* Si: silicon with 2 B and 1 Pt added, and 1 Si removed, in charge state −2, structure e901cb: r2SCAN meta-GGA E$_{rel}$ (start = 0) -1.15 eV